First-principles data

[LDA] Hf₆Co₃NiSi₆ (Cm, No. 8): DOS within ~0.4 eV of E_F = 0.685 states/eV per atom
[r2SCAN+SOC] Pt2Ni6GeSi3 (Pm), As substituting for Si (site 1 of 3), 1 in 6: DOS within ~0.4 eV of E_F = 0.323 states/eV per atom
[RPBE] CoPdTe₄ (P2/m, No. 10): DOS within ~0.4 eV of E_F = 0.431 states/eV per atom
[PBE] TaSi₃C₃Sn (Pmm2, No. 25), neutral native Sn interstitial, 32-site supercell: DOS within ~0.4 eV of E_F = 0.143 states/eV per atom
[revPBE] cubic Laves phase HfFe₂: DOS within ~0.4 eV of E_F = 0.769 states/eV per atom, spin polarization ratio near the Fermi energy = -7.38 %, largest local magnetic moment (spin contribution) = 1.939 μB
[r²SCAN] Ti₃Ta₃Al₂C₄ (P3m1, No. 156), neutral Al vacancy (next to 6 Al and 6 Ti), 48-site supercell: DOS within ~0.4 eV of E_F = 0.404 states/eV per atom
[PBE] ZrTaSnSe4S2, sheet: DOS within ~0.4 eV of E_F = 0.271 states/eV per atom, alloy formation energy referenced to the corresponding ZrTaSnS₆ and ZrTaSnSe₆ sheets = -2.903 meV per atom
[LDA] Pt4SSe3Te4 (P3m1), neutral Se interstitial, 36-atom cell: DOS within ~0.4 eV of E_F = 0.361 states/eV per atom
[r²SCAN] Hf₄CN₃ (Pm-3m, No. 221): DOS within ~0.4 eV of E_F = 0.270 states/eV per atom
[PBE] Ti₂NbCN₂ (P3m1, No. 156), neutral Ti vacancy (next to 6 N), 24-site supercell: DOS within ~0.4 eV of E_F = 0.343 states/eV per atom
[PBE] TiCrN₂ (P4/mmm, No. 123): DOS within ~0.4 eV of E_F = 0.422 states/eV per atom, spin polarization ratio near the Fermi energy = 3.95 %, largest local magnetic moment (spin contribution) = 2.141 μB
[SCAN] rutile-type iridium oxide, Ta at the Ir position, 1 in every 8 substituted: DOS within ~0.4 eV of E_F = 0.394 states/eV per atom